DFT results

Q: What does r2SCAN meta-GGA give for V4Rh3Pt (Pmma)?
A: The nearest neighbours (V–Rh) is 2.63 Å and the nearest neighbours (V–Pt) is 2.67 Å.

Q: What does r2SCAN+U+rVV10 give for TlHgCoCl5 (C2/c)?
A: The nearest neighbours (Co–Cl) is 2.27 Å, the nearest neighbours (Hg–Cl) is 2.48 Å and the nearest neighbours (Tl–Cl) is 3.15 Å.

Task: estimate the r2SCAN+rVV10 result for CoPt3Bi8 (P2/m).
Answer: nearest neighbours (Co–Bi) 2.57 Å and nearest neighbours (Pt–Bi) 2.75 Å

Task: estimate the r2SCAN meta-GGA result for LaZnGa (P63/mmc).
Answer: nearest neighbours (Zn–Ga) 2.59 Å and nearest neighbours (La–Zn) 3.28 Å

Task: estimate the r2SCAN meta-GGA result for Na2CmF6 (P-3).
Answer: nearest neighbours (Cm–F) 2.19 Å and nearest neighbours (Na–F) 2.29 Å

Q: What does r2SCAN meta-GGA give for MnB2 (Pmmn)?
A: The nearest neighbours (B–B) is 1.76 Å and the nearest neighbours (Mn–B) is 2.11 Å.

Q: What does r2SCAN meta-GGA give for Ti4CoN2 (Cmcm)?
A: The nearest neighbours (Ti–N) is 2.08 Å and the nearest neighbours (Ti–Co) is 2.38 Å.

Q: What does r2SCAN meta-GGA give for SrLaAg2 (Amm2)?
A: The nearest neighbours (Ag–Ag) is 3.02 Å, the nearest neighbours (La–Ag) is 3.19 Å and the nearest neighbours (Sr–Ag) is 3.27 Å.

Q: What does r2SCAN meta-GGA give for Na3CrH7 (Cm)?
A: The nearest neighbours (Cr–H) is 1.63 Å and the nearest neighbours (Na–H) is 2.16 Å.

Task: estimate the r2SCAN meta-GGA result for Y2NS (R3m).
Answer: nearest neighbours (Y–N) 2.40 Å and nearest neighbours (Y–S) 2.81 Å

Task: estimate the r2SCAN meta-GGA result for Na2NpVO6 (C2/m).
Answer: nearest neighbours (V–O) 1.82 Å, nearest neighbours (Np–O) 2.00 Å and nearest neighbours (Na–O) 2.36 Å

Q: What does r2SCAN+rVV10 give for KLiBaBr4 (P21/m)?
A: The nearest neighbours (Li–Br) is 2.45 Å, the nearest neighbours (Ba–Br) is 3.20 Å and the nearest neighbours (K–Br) is 3.29 Å.